Calculated properties

- the first transition state in the aqueous cleavage of the Si-N bond of Si(OH)3-NH2 (a cluster model of silicon nitride) by water, 2 further explicit waters, in pure water, associative path; at this point: Si-O forms and 2 H transfers: B3LYP-D4/C-PCM Si-N bond distance (bond to the leaving group) 1.933 angstrom, magnitude of the imaginary frequency ν‡ 1005 1/cm, d(Si–O) of the forming bond 1.962 angstrom, angle between the forming bond and the leaving-group bond 177 deg
- hydroxylated m-HfO₂(-111) with terminal and bridging OH coverages of 2.3 and 2.3 nm⁻², C atom (bonded to 3 H and Hf) of intact adsorbed Hf(MeCp)2Me(OMe), surface concentration Γ = 0.76 nm⁻²: r²SCAN ΔSCF on r²SCAN+rVV10 geometries (remark: its lab check passed, but had no case like this) C 1s core-level binding energy (CLBE, from the surface's pre-adsorption vacuum level, aligned to one measured peak) 287.65 eV
- clean (110) surface of RuAl, surface Ru atom (bonded to 6 Al and 4 Ru, and to C of the adsorbate; 0.1 Å above the adsorbate-free surface's top heavy atom; one of 2 alike) beside intact adsorbed thiophene, surface concentration Γ = 1.00 nm⁻²: r²SCAN ΔSCF on r²SCAN+rVV10 geometries (remark: its lab check passed, but had no case like this; at best metastable, as a reacted form is lower) ruthenium 3d5/2 core-electron binding energy shift (ΔCEBE) from the same level in the substrate 0.16 eV, Ru 3d5/2 BE shift from the substrate line (initial-state part only) 0.17 eV, final-state term of ΔE_B(Ru 3d5/2) relative to the substrate peak -0.01 eV
- Mo(C₆H₆)₂ on clean α-MoO₃(010), molecular adsorbate, areal density 0.77 nm⁻²: r²SCAN+rVV10 (remark: the gap nearly closes, so it's sensitive to the cell and method; at best metastable, as a reacted form is lower in r2SCAN+rVV10) adsorbate net charge from Bader analysis 0.97 e, adsorption-induced change in vacuum level, ΔE_vac -3.17 eV, absolute Hirshfeld spin moment of the adsorbate 0.90 μB
- CHOH adsorbate on the Al/Ir-terminated IrAl(110) facet: RPBE//rev-vdW-DF2 (remark: the same calculation in rev-vdW-DF2 missed its lab check) reaction energy to form it from the gases CH₄, H₂O and H₂ 1.62 eV
- gas-phase dissociation LaMe2(OH) → LaMe2 + OH: ωB97M-V//ωB97X-D3(BJ) (remark: not checked against measurements) bond dissociation energy (BDE) at 0 K 5.40 eV
- transfer of SiH from adsorbed cyclo[CH(SiH)CHCHCHCH] to the Ni-terminated (100) face of δ-Ni₂Si (axis order b < a < c) to leave adsorbed Cp: harmonic transition-state theory on rev-vdW-DF2 (remark: this method missed its lab check on barriers) log10 of the forward rate constant in s⁻¹ at 200 °C 7.1, log10 of the forward rate constant in s⁻¹ at 300 °C 8.3, log10 of the forward rate constant in s⁻¹ at 400 °C 9.2, lg(k_rev/s⁻¹) at 300 °C, site-normalised, unit coverages 8.3
- non-crystalline InGaZnO₄ formed by cooling at 3 kelvin per picosecond, Zn atom (bonded to 4 O; to 5 O without the defect; 3.41 Å from the defect) at interstitial H (charge -1; as a hydroxyl; nearest metals Ga at 2.4 Å, Ga at 2.4 Å, Zn at 2.5 Å, In at 3.1 Å and In at 3.2 Å): r2SCAN meta-GGA (remark: such values missed their lab check; a learned potential made the glass; metals trap two of the electrons, and in HSE06 such forms are almost never as stable as charge +1; includes a lasting rearrangement of the glass) ⁶⁷Zn NMR quadrupolar coupling parameter C_Q 23.5 MHz, EFG tensor asymmetry 0.66
- Ta(NH₂)F₃ adsorbed on (10-11)-oriented ε-TaN terminated by nitrogen atoms: RPBE//rev-vdW-DF2 (remark: the same calculation in rev-vdW-DF2 missed its lab check) formation energy relative to Ta(s), HF(g), NH₃(g) and H₂(g) -5.86 eV
- GaAs(110), with one OH on each top Ga and one H on each top As, etch step *AsH + HF(g) → F (on 1 Ga) + *AsH-H (HF splitting its H-F bond), surface area of 1.35 nm² per cell: ωB97M-V//r²SCAN+rVV10 (remark: not checked against measurements; the surface is metastable, as it has a lower form) E_ads before reaction (negative = bound) -0.80 eV, energy of the product relative to the separated reactants 0.05 eV
- cubic diindium trioxide, N_O-N_O associate, ground-state structure at each charge state q: r2SCAN meta-GGA (remark: not checked against measurements) (+2/+3) defect level above the top of the valence band 0.86 eV, pressure coefficient of the (+3/+2) transition level relative to the valence band maximum -41 meV/GPa, d(E_C − E_T)/dp, +3/+2 level 75 meV/GPa
- clean (111) surface of rhodium, F atom (bonded to C; one of 2 alike) of intact adsorbed CF2, surface concentration Γ = 1.01 nm⁻²: r²SCAN ΔSCF on r²SCAN+rVV10 geometries (remark: not checked against measurements) F 1s XPS chemical shift referenced to F bonded to C in the free CF₂ molecule after addition of the adsorbate-free surface's work function -4.86 eV, F 1s XPS shift due to initial-state effects, relative to C-bound F in CF₂ vapor, after adding the work function of the surface without adsorbate -1.12 eV, screening term in ΔE_B(F 1s) relative to C-bound F in CF₂(g), with the adsorbate-free work function φ added to the Fermi-referenced E_B -3.74 eV
- clean (111) surface of iridium, surface Ir atom (bonded to 9 Ir, and to O of the adsorbate; level with the adsorbate-free surface's top heavy atom) beside intact adsorbed H2O2, surface concentration Γ = 0.98 nm⁻²: r²SCAN on r²SCAN+rVV10 geometries (remark: at best metastable, as a reacted form is lower) Bader charge on Ir in the ground state 0.10 e, Bader charge on Ir in the core-hole state, including the charge of the hole -0.06 e
- amorphous Si₃N₄ with surface densities of 4.3 NH₂ and 4.3 NH per nm², reaction [C7H5O2]* + MoO2Cl2 → Cl* + [C7H5O2]MoO2Cl at a full inhibitor layer of benzoic acid (bound by PhCOOH + NH2* → C7H5O2* + NH3; 4.3 per nm²), less one molecule per cell,, in-plane cell area 1.16 nm², pressure of the gas 10 Pa: transition-state theory on r²SCAN+rVV10 (remark: not checked against measurements; from a constrained structure, not a true saddle; its edge-sharing tetrahedra may be unusually reactive; one patch of a glass that a learned potential made; the slab has a lower form; the true top may be higher; with estimated vibrations) log10 of the attempt frequency for reaction from the adsorbed state in s⁻¹ at 400 °C 12.0, log10 of the rate constant from the adsorbed state in s⁻¹ at 400 °C 1.9
- Cu₂O(100) representing native copper oxide (bridging OH density 5.6 nm⁻²) versus a-SiO₂ (OH density 4.1 nm⁻²), initial uptake of tetrakis(dimethylamido)zirconium with no inhibitor, P_prec = 10 Pa: transition-state theory on HSE06-D3(BJ)//r²SCAN+rVV10 (no better than guessing on published processes) (remark: r2SCAN+rVV10 missed its lab check on sticking probabilities; first steps on ideal surfaces, not a film's selectivity; one patch of a glass that a learned potential made; the slab has a lower form; this approach missed its lab check on selectivity; uptake on SiO2 may be too high; uptake on oxidised Cu may be too high) log10(rate on oxidised Cu / rate on SiO₂) at 150 °C 0.0, log10(rate on oxidised Cu / rate on SiO₂) at 250 °C 0.0, log10(rate on oxidised Cu / rate on SiO₂) at 350 °C 0.0
- hydroxylated rutile SnO2(110), with 4.7 terminal OH and 4.7 bridging OH per nm², reaction OH* + BuSH → SBu* + H2O (BuSH = butanethiol), A = 1.29 nm² per cell: r²SCAN+rVV10 (remark: not checked against measurements; sensitive to the slab's thickness) ΔE_rxn (separated reactants → adsorbed products) -0.72 eV, reaction energy from the separated reactants to the separated products -0.14 eV, desorption energy of the gaseous by-product 0.58 eV
- Pt-substituted NiSi₂(111) (Si-terminated, one Si → Pt, site depth 1.4 Å): RPBE on rescaled rev-vdW-DF2 geometries (remark: the same calculation in rev-vdW-DF2 missed its lab check on pure metals) E_f(Pt_Si) with respect to solid Pt and Si -0.38 eV, energy change on moving the impurity to this site from an equivalent site 4.6 Å below the surface 0.27 eV
- amorphous indium gallium zinc oxide with an atomic ratio of In:Ga:Zn = 1:1:2, Ga atom (neighbours O at 1.82, 1.86 and 1.86 Å; nearest metal Zn at 2.88 Å; 1.59 Å from the defect) with the most spin in its sphere at an O vacancy (charge +1; the missing O was bonded to 1 Ga and 3 Zn; nearest metals Ga at 1.6 Å, Zn at 2.0 Å, Zn at 2.1 Å, Zn at 2.3 Å and Zn at 3.3 Å): HSE06 on r²SCAN geometries (remark: a learned potential made the glass; this form is never the stable one in HSE06) l = 0 component of the spin population in the atom's PAW augmentation sphere 0.066 electrons, p component of the local spin magnetization in the PAW sphere 0.095 electrons, d-projected spin population within the atomic PAW sphere 0.013 electrons
- 2-atom Au nucleus on an Al(111) substrate, most stable structure located, not reacted with the substrate: RPBE (remark: the same calculation in r2SCAN+rVV10 missed its lab check) energy released per atom when isolated adatoms aggregate into the cluster (positive if exothermic) 0.03 eV, detachment energy of one atom to an isolated adatom 0.06 eV, E/atom above the bulk metal -0.45 eV, E_bind per atom, free-atom reference (positive = stable) 2.91 eV
- the reaction Al(iPr-amd)(CH3)* → Al(iPr-amd)* + CH3* on Cu(111), iPr-amd: N,N'-diisopropylacetamidinate: harmonic transition-state theory on rev-vdW-DF2 (remark: this method missed its lab check on barriers) log10 of the forward rate constant in s⁻¹ at 200 °C 6.3, log10 of the forward rate constant in s⁻¹ at 300 °C 7.5, log10 of the forward rate constant in s⁻¹ at 400 °C 8.3, lg(k_rev/s⁻¹) at 300 °C, site-normalised, unit coverages 10.4
- bare W(110), (cyclopentadienyl)tris(dimethylamido)hafnium adsorbed on a full inhibitor layer of benzaldehyde (bound by benzaldehyde → C7H5O* + ½ H2; 2.0 per nm²), less one molecule per cell,, 1.48 nm² cell: transition-state theory on optB88-vdW//r²SCAN+rVV10 (remark: not checked against measurements; with estimated vibrations) activation energy of non-dissociative desorption at 250 °C (Arrhenius) 2.05 eV, common logarithm of k_des in s⁻¹ for the molecularly adsorbed species leaving intact at 150 °C -0.4, common logarithm of k_des in s⁻¹ for the molecularly adsorbed species leaving intact at 250 °C 4.3, common logarithm of k_des in s⁻¹ for the molecularly adsorbed species leaving intact at 350 °C 7.4
- single gas-phase pair of neutral Xe and Pb atoms, lowest state found, referenced to the free atoms: scalar-relativistic LDA (remark: not checked against measurements; lacks spin-orbit coupling, which matters here) pair potential V(r) at r = 2 Å 8.926 eV, pair potential V(r) at r = 2.2 Å 4.068 eV, pair potential V(r) at r = 2.4 Å 1.627 eV, pair potential V(r) at r = 2.6 Å 0.442 eV, pair potential V(r) at r = 2.8 Å -0.090 eV, pair potential V(r) at r = 3 Å -0.290 eV
- HI adsorbed on Co/Si-terminated CoSi(100): r²SCAN+rVV10//rev-vdW-DF2 (remark: the same calculation in rev-vdW-DF2 missed its lab check; the slab's lower magnetic state isn't used) surface binding energy of the adsorbate, E_b (negative if bound) -0.86 eV
- decomposition of surface-bound NHNH to 2 surface-bound NH fragments on hafnium/nitrogen-terminated HfN(100): harmonic transition-state theory on rev-vdW-DF2 (remark: this method missed its lab check on barriers; the program warned about an electronic state) log10 of the forward rate constant in s⁻¹ at 200 °C 2.0, log10 of the forward rate constant in s⁻¹ at 300 °C 3.9, log10 of the forward rate constant in s⁻¹ at 400 °C 5.3, lg(k_rev/s⁻¹) at 300 °C, site-normalised, unit coverages -1.3, log10 of the reaction probability per gas-surface collision at 300 °C 0.0
- amorphous indium gallium zinc oxide with an atomic ratio of In:Ga:Zn = 1:3:6, Zn atom (bonded to 5 O; 3.54 Å from the defect) at an O vacancy (charge 0; the missing O was bonded to 1 In, 1 Ga and 2 Zn; nearest metals Ga at 1.7 Å, Zn at 1.7 Å, Zn at 1.9 Å, In at 2.8 Å and Ga at 3.5 Å): LAK on r²SCAN geometries (remark: such values missed their lab check; a learned potential made the glass) ⁶⁷Zn NMR quadrupolar coupling parameter C_Q -14.5 MHz
- RuAl(110)/Ti(0001) coincidence interface containing interstitial hydrogen, most stable site, one solute atom per 1.26 nm², matched at 10:18 surface cells, rotated by 5.3°, Ti strained by -2.2% and -4.2%: r2SCAN meta-GGA (remark: an idealized interface, with no sites tried inside the Ti) smallest H-Ti spacing around the H solute 1.82 angstrom, μ_Hirshfeld(H solute) 0.00 μB, V_Voronoi of the H solute 9.7 Å³
- the gas-phase reaction BMe2(OSiMe3) → BMe2 + OSiMe3: a collision-limit estimate on ωB97M(2)//PBE0-D3(BJ) (remark: not checked against measurements) log10 of the upper limit to the high-pressure-limit rate constant (s⁻¹) at 200 °C -49.6, log10 of the upper limit to the high-pressure-limit rate constant (s⁻¹) at 300 °C -37.5, log10 of the upper limit to the high-pressure-limit rate constant (s⁻¹) at 400 °C -28.9
- alpha-quartz SiO2 in P3221, N on O's site next to interstitial H, charge 0, C1 symmetry: RPBE at r²SCAN's lattice length of the defect's H-N bond 1.020 angstrom, H...O separation between the hydrogen of the defect and the closest acceptor it points towards 2.383 angstrom
- MoOBr* → MoBr* + O* on Mo(111): harmonic transition-state theory on optB88-vdW//rev-vdW-DF2 (remark: the same calculation in rev-vdW-DF2 missed its lab check on barriers) log10 of the forward rate constant in s⁻¹ at 200 °C 5.2, log10 of the forward rate constant in s⁻¹ at 300 °C 6.5, log10 of the forward rate constant in s⁻¹ at 400 °C 7.5, lg(k_rev/s⁻¹) at 300 °C, site-normalised, unit coverages 7.4
- fluorinated (0001)-oriented alpha-phase Al₂O₃, fluorine areal density 15.3×10¹⁴ cm⁻², reaction AlCl* + 2 F* → Al vacancy + AlF2Cl(g) at a top Al atom (originally bonded to 3 O and 3 F), surface area of 1.37 nm² per cell: HSE06-D3(BJ)//r²SCAN+rVV10 (remark: not checked against measurements) energy change on desorption of the etch product 3.81 eV
- amorphous indium gallium zinc oxide with an atomic ratio of In:Ga:Zn = 3:1:2, O atom (bonded to 2 In and 2 Zn at 1.96 to 2.13 Å), melt-quench model no. 4, without defects: LAK on r²SCAN geometries (remark: such values missed their lab check; a learned potential made the glass) nuclear quadrupole coupling constant C_Q of ¹⁷O 0.87 MHz
- Y₂O₃ in non-crystalline form, reaction Y-O + HF → Y-F + H-O of one molecule with one Y-O bond, for one 3.91 Å bond chosen for a low-energy transition state, attacked Y bonded to 5 O, leaving O bonded to 3 Y at 81°, 89° and 136° to that bond: r²SCAN+rVV10 (remark: a learned potential made the glass; other bonds change too; the molecule falls apart with no barrier; the attacked bond doesn't fully break; counted from a lower form of the glass) ΔE_ZPE for the reaction (starting from the free gas and the empty glass) 0.10 eV